CdGeBr₆ [R3] by PBE+D3(BJ) => electron effective mass 0.54 m_0
InGaS₂ [R3m], -2% biaxial strain parallel to (0001) by DFT (LDA) => electron effective mass 0.16 m_0
c-BN, under 3 GPa pressure by DFT-PBE => electron effective mass 0.39 m_0
Ba2BiNbO6 [Amm2] by DFT-PBE (remark: doubtful) => electron effective mass 2.35 m_0
TiO₂ [P4₂/nmc] by DFT-PBEsol => electron effective mass 0.69 m_0; vs experimental value: TiO2 (anatase, I41/amd): electron mass = 1 m_e (smallest effective mass, slightly oxygen-deficient)
Ca₂TiGeN₄ [I-4], -1% biaxial strain parallel to (001) by DFT-PBEsol => electron effective mass 0.99 m_0
theta-Al₂O₃ by optB88-vdW => electron effective mass 0.39 m_0
SnZnO₂ [C2/m] by rev-vdW-DF2 => electron effective mass 0.15 m_0
Au₂BiScO₄ [P-3m1], at the lattice parameters of Au₂BiGaO₄ by mBJ => electron effective mass 0.52 m_0
PbZnSeTe [R3m] by DFT-PBE => electron effective mass 0.22 m_0
Al₂CS [P3m1], -0.8% biaxial strain parallel to (11-20) by SCAN => electron effective mass 0.38 m_0
Ba₂ZrSnO₆ [P4/mmm] by DFT-r2SCAN => electron effective mass 0.40 m_0